With B3LYP, we obtain for 2H-tungsten disulfide (uniaxially strained by -1.5% along [1-100]) a calculated band gap of 2.07 eV. Experimentally, unstrained WS2 (P63/mmc) has a band gap of 1.4 eV (bulk, indirect).